crystal	theory	remark	result
monoclinic As₂Te₃ (100)/tetragonal PbTiO₃ (100)	r2SCAN+rVV10	-	interfacial work of separation 0.285 J/m2; shortest interfacial contact distance 2.92 Å; dipole potential step across the interface -0.349 eV
hexagonal Nb₂GaC (0001)/cubic InSb (111)A	r2SCAN+rVV10	this method failed a lab check: work of separation	interfacial work of separation 3.10 J/m2
cubic BeS (111)A/hexagonal MoTe₂ (0001), lattice match 2	r2SCAN+rVV10	-	interfacial work of separation 0.395 J/m2; shortest interfacial contact distance 2.92 Å; dipole potential step across the interface 0.635 eV
Pm-3m VIr3(110) on P63mc AlN(11-20)	r2SCAN+rVV10	this method failed a lab check: work of separation	interfacial work of separation 2.68 J/m2